r²SCAN run on BaZn2AlSi (space group Imm2) finished: worst-axis ρ_0λ = 59.6 ×10⁻¹⁶ Ω m²
r2SCAN+U run on Ba4SrMn2O9 (space group P321) finished: formation energy per atom = -2.72 eV atom⁻¹